Calculated properties

Crystal & Case & Method & Remark & Result \\
\hline
substitutional P at a Si dangling-bond site back-bonded to three N atoms near the SiO$_2$/Si$_3$N$_4$ interface & 2.0 Å into the amorphous Si3N4 from interface 1 & HSE06 & one site in one model; this method missed its lab check & isotropic P$\bar{3}$1 hyperfine parameter of the atom with the largest spin population, charge +1 1606.3 MHz \\
a Ge dangling bond (backed by two Ge and one O) with P in place of the Ge near the interface of HfO2 on Ge(001) & 0.3 Å into the Ge from interface 2, the lower (001) face of Ge against HfO2 & HSE06 & one site in one model; this method missed its lab check & isotropic P$\bar{3}$1 hyperfine parameter of the atom with the largest spin population, charge -1 50.6 MHz \\